Computed values

crystal; symmetry; case; theory; remark; substitution energy [eV]
zinc monosulfide; P3m1; I at the S position (site 6 of 8), 1 in 24; r2SCAN meta-GGA; -; 3.21
BaCoGa6; P4/mmm; Ru at the Co position, 1 in 4; DFT-LDA; doubtful: it includes the strain energy of another functional's geometry; 0.16
Cs2Ge3Te5; C2/m; Sr substituting for Cs, 1 in 6; PET-MAD-S 1.6 (machine-learned potential); -; -0.81
Sc12TiIn3; P4/mmm; Al substituting for In (site 1 of 2), 1 in 6; PET-OMAD-S (machine-learned potential); -; 0.23
ScCd3InO6; R3m; Zn at the Cd position (site 2 of 3), 1 in 12; r2SCAN+rVV10; -; -0.91
ScOF; Pnma; S substituting for O, 1 in 16; AM05; doubtful: it includes the strain energy of another functional's geometry; 4.71
Cu2ZnSiS2Te2; Fmm2; As at the S position, 1 in 8; HSE06 hybrid DFT; doubtful: it includes the strain energy of another functional's geometry; 1.45
Zr2PtS6; P-3m1; Ga at the Pt position, 1 in 4; rVV10; -; 0.25
Hf3FePt12; P4/mmm; Zr at the Hf position (site 1 of 2), 1 in 6; GGA-PBEsol; -; 0.15
BaCuSn; P6_3/mmc; Au at the Cu position, 1 in 8; HSE06 hybrid DFT; -; -0.85
scheelite-type barium molybdate(VI); -; Sb at the Mo position, 1 in 8; r2SCAN meta-GGA; -; 6.34
In2GeSiO7; Cm; Pb at the In position, 1 in 6; HSE06 hybrid DFT; doubtful: it includes the strain energy of another functional's geometry; 2.62
Sc3InAl3N7; Cm; Mg at the Sc position (site 3 of 3), 1 in 9; GGA-PBEsol; -; 3.11
ScIr2In; Fm-3m; Mg at the In position, 1 in 8; HSE06 hybrid DFT; -; -0.41
Ti4AuZn; P4/mmm; Nb at the Ti position (next to 8 Ti and 4 Zn), 1 in 16; HSE06 hybrid DFT; -; 0.48
CaCuSb; P63/mmc; Bi substituting for Ca, 1 in 8; PET-MAD-S 1.6 (machine-learned potential); -; 3.51
Ba2CuO3; Immm; F at the O position (next to 2 Cu), 1 in 15; SevenNet-l3i5 (machine-learned potential); -; -1.63
NiCu3O6; Cmmm; N at the O position (4-fold site), 1 in 18; r2SCAN+rVV10; doubtful: it includes the strain energy of another functional's geometry; 3.30
K4ZnBi2; C2221; Te substituting for Bi, 1 in 8; WC; doubtful: it includes the strain energy of another functional's geometry; -0.62
mercury monoxide; P3_221; Co at the Hg position, 1 in 12; r2SCAN meta-GGA; doubtful: it includes the strain energy of another functional's geometry; -0.80
HfRh4Zn2Si; P4/mmm; Sb at the Si position, 1 in 4; r2SCAN+SOC; doubtful: it includes the strain energy of another functional's geometry; 1.47
In3GaAs2Sb2; Pmm2; Te at the Sb position, 1 in 8; PET-MAD-S 1.6 (machine-learned potential); -; -0.48
NbNiSi; P4/nmm; Ga at the Si position, 1 in 8; GGA-PBEsol; -; 1.26
TiPt9Pd2; P4/mmm; Ag substituting for Pd, 1 in 4; PET-OMat-S (machine-learned potential); -; 0.18